Computed values

r2SCAN meta-GGA gives HfW(1 0 0) [Cmmm, #65] (d_slab = 11.7 Å) a work function of 3.7 eV.